DFT results

glassy InGaZnO₄, Zn atom (bonded to 4 O; 2.67 Å from the defect) at an O vacancy (charge +2; the missing O was bonded to 2 In and 1 Zn; nearest metals Zn at 2.0 Å, In at 2.1 Å, In at 2.3 Å, Zn at 2.7 Å and Zn at 3.1 Å) by r²SCAN (remark: not checked against measurements; a learned potential made the glass; without the cell's charged background, about 0.2 eV higher per unit of positive charge; with the core hole its sign may differ) => Zn 1s binding energy shift without final-state effects, relative to the Zn average in the defect-free film -0.01 eV, Zn 1s BE shift (initial state only, same atom, defective minus pristine) 0.36 eV